Calculated properties

BLYP run on KNaAu2Se2 [Amm2] finished: calculated widest gap near the Fermi level = 1.712 eV, calculated gap between filled and empty levels = 1.712 eV
r2SCAN+D3(BJ)-ATM run on SrTa4O11 [P6322], tantalum-site hafnium (site 2 of 2), substitution level 1/8 finished: calculated widest gap near the Fermi level = 3.281 eV, calculated gap between filled and empty levels = 0.543 eV
RS-DDH run on Mg3MoN4 [Pmn21], magnesium-site silver (site 1 of 2), substitution level 1/12 finished: calculated widest gap near the Fermi level = 2.654 eV, calculated gap between filled and empty levels = 1.316 eV, net spin moment of the cell = 1 μB, largest spin moment on one atom = 0.251 μB
HSE06+D3(BJ) run on AlBr4 [P-1], bromine-site chlorine (site 2 of 4), dopant: Cl, 12.5% finished: calculated widest gap near the Fermi level = 3.564 eV, calculated gap between filled and empty levels = 3.564 eV
HSE06 run on scheelite-type BaMoO4, molybdenum-site manganese, substitution level 1/4 (remark: doubtful) finished: calculated widest gap near the Fermi level = 2.133 eV [expt.: undoped BaMoO4 (scheelite, I41/a): optical gap 4.5 eV (powder, ball-milled 5 h at 500 rpm, crystallite size 24 nm, UV-Vis absorption)]
GGA-PBEsol run on Ge2Si [I41/amd] finished: calculated widest gap near the Fermi level = 0.413 eV, calculated gap between filled and empty levels = 0.413 eV
CAM-B3LYP run on BeZnTe2 [P-4m2], neutral Be vacancy, 32-atom cell (remark: doubtful: the run may have ended in a false, metastable or unconverged electronic or spin state) finished: calculated widest gap near the Fermi level = 3.386 eV, calculated gap between filled and empty levels = 0.000 eV, net spin moment of the cell = 0.250 μB, largest spin moment on one atom = 0.021 μB
DD-r2SCANH run on La2TaN3O [Immm], neutral nitrogen vacancy (next to 2 Ta), 35 atoms/cell finished: calculated widest gap near the Fermi level = 1.359 eV, calculated gap between filled and empty levels = 0.000 eV